DFT results

- Fe2CoNi in P4/mmm, (110) surface, 8.2 Å film: AM05 magnetization M 2.00 μB/atom
- RuCo5 in P2/m, (001) surface, 6.2 Å film: PBE magnetization M 1.57 μB/atom
- Zr$_{2}$Cu, thin (001)-oriented layer, ~11 Å thick, outermost Zr replaced by Ti: optB86b-vdW magnetization M 0.54 μB/atom
- PtNi2, (001) film, about 12 Å thick ({110} on the underlying cubic axes), with Pd for the outermost Ni: LDA magnetization M 0.42 μB/atom